Crystal & Space group & Method & Remark & Result \\
\hline
LiAg2PS4 & I-42m & r2SCAN with HSE06 band edges & only lower bounds & Fermi-level limit for hole doping measured upward from the top of the valence band -0.41 eV; depth of the n-type pinning level below E_C 1.49 eV \\
orthorhombic SrSnO3 & Pnma & r2SCAN with HSE06 band edges & - & Fermi-level limit for hole doping measured upward from the top of the valence band 0.82 eV; depth of the n-type pinning level below E_C -1.03 eV \\
ordered GaSb0.5P0.5 & I-42d & r2SCAN with HSE06 band edges & - & Fermi-level limit for hole doping measured upward from the top of the valence band -0.75 eV; depth of the n-type pinning level below E_C 0.06 eV \\
MgCd2S3 & Imm2 & r2SCAN with HSE06 band edges & - & Fermi-level limit for hole doping measured upward from the top of the valence band 0.20 eV; depth of the n-type pinning level below E_C -0.61 eV \\
CaSe2O5 & Pbca & r2SCAN with HSE06 band edges & - & Fermi-level limit for hole doping measured upward from the top of the valence band 0.82 eV \\
K3Al2As3 & P2_1/m & r2SCAN+rVV10 with HSE06 band edges & - & Fermi-level limit for hole doping measured upward from the top of the valence band -0.50 eV; depth of the n-type pinning level below E_C 0.24 eV \\
Ge7Si9 & Pm & r2SCAN with HSE06 band edges & - & Fermi-level limit for hole doping measured upward from the top of the valence band -1.55 eV; depth of the n-type pinning level below E_C -0.75 eV \\
CsHoCdTe3 & Cmcm & r2SCAN+rVV10 with HSE06 band edges & - & Fermi-level limit for hole doping measured upward from the top of the valence band -0.31 eV; depth of the n-type pinning level below E_C 0.44 eV \\
Cu2CdSnSe3S & Cm & r2SCAN with HSE06 band edges & - & Fermi-level limit for hole doping measured upward from the top of the valence band 0.14 eV; depth of the n-type pinning level below E_C 0.03 eV \\
Th2O(PO4)2 & Cmce & r2SCAN with HSE06 band edges & only lower bounds & Fermi-level limit for hole doping measured upward from the top of the valence band 1.32 eV; depth of the n-type pinning level below E_C 1.33 eV \\
ordered Hf0.5Zr0.5O2 & P2_1 & r2SCAN with HSE06 band edges & only lower bounds & Fermi-level limit for hole doping measured upward from the top of the valence band 1.02 eV; depth of the n-type pinning level below E_C 0.19 eV \\
CoPSe & Pbca & r2SCAN with HSE06 band edges & - & Fermi-level limit for hole doping measured upward from the top of the valence band 0.12 eV; depth of the n-type pinning level below E_C 0.01 eV \\
chalcopyrite ZnSiAs2 & - & r2SCAN with HSE06 band edges & - & Fermi-level limit for hole doping measured upward from the top of the valence band -0.37 eV; depth of the n-type pinning level below E_C 0.43 eV \\
Mg3WO6 & R-3 & r2SCAN with HSE06 band edges & only lower bounds & Fermi-level limit for hole doping measured upward from the top of the valence band 1.69 eV; depth of the n-type pinning level below E_C 0.29 eV \\
andalusite (Al2SiO5) & - & r2SCAN with HSE06 band edges & only lower bounds & Fermi-level limit for hole doping measured upward from the top of the valence band 1.55 eV; depth of the n-type pinning level below E_C 1.60 eV \\
rock salt PbTe & Fm-3m & r2SCAN+rVV10 with HSE06 band edges & - & Fermi-level limit for hole doping measured upward from the top of the valence band -0.34 eV; depth of the n-type pinning level below E_C 0.04 eV \\